Calculated properties

With HSE06 on r2SCAN geometries, we obtain for an In atom (neighbours O at 2.04, 2.06, 2.08 and 2.08 Å; nearest metal Zn at 3.10 Å; 4.53 Å from the defect) at an O vacancy holding one H (charge 0; as H on metal; the missing O was bonded to 1 Ga and 2 Zn; nearest metals Ga at 1.9 Å, Zn at 2.0 Å, Zn at 2.3 Å, In at 2.8 Å and Zn at 3.5 Å) in a-InGaZnO (In:Ga:Zn = 1:1:4) (remark: not checked against measurements; a learned potential made the glass; it may ionize in a larger cell; this method's Ga and In couplings were 30 to 70% too small in two measured radicals; the isotropic part lacks core polarization; this form is never the stable one in HSE06) an isotropic ¹¹⁵In HFCC of 44.9 MHz, a principal ¹¹⁵In hyperfine coupling constant of least magnitude of 43.3 MHz, an intermediate-magnitude principal value of the ¹¹⁵In hyperfine tensor of 45.5 MHz and an A_max(¹¹⁵In) (hyperfine principal value of largest magnitude) of 46.0 MHz.